DFT results

| Crystal | Case | Theory | Remark | Result |
|---|---|---|---|---|
| α-cristobalite SiO2(101) with 4.9 single silanols per nm² | etch step (*O)3ZrF + HF(g) → (*O)2ZrF2···*OH (HF adding across the Zr-O back bond; Zr in place of the reacting Si atom), 1.63 nm² cell | HSE06-D3(BJ)//r2SCAN+rVV10 with a CCSD(T) cluster correction | r2SCAN+rVV10 missed its lab check on barriers; a lower path may exist | transition-state energy (relative to the separated reactants) -0.34 eV; reverse barrier 0.46 eV |
| amorphous Si3N4 with 4.3 NH2 and 4.3 NH per nm² | reaction [C5H7O2]* + Ru(dmbd)(CO)3 → [C5H7O2]Ru(dmbd)(CO)2* + CO (Ru(dmbd)(CO)3 = tricarbonyl(2,3-dimethylbutadiene)ruthenium) at a full inhibitor layer of acetylacetone (enol) (bound by Hacac + NH2* → C5H7O2* + NH3; 3.4 per nm²), less one molecule per cell,, 1.16 nm² cell | rev-vdW-DF2//r2SCAN+rVV10 | not checked against measurements; an unconfirmed saddle; its edge-sharing tetrahedra may be unusually reactive; one patch of a glass that a learned potential made; the slab has a lower form | transition-state energy (relative to the separated reactants) 1.17 eV; activation barrier (from the adsorbed state) 1.88 eV |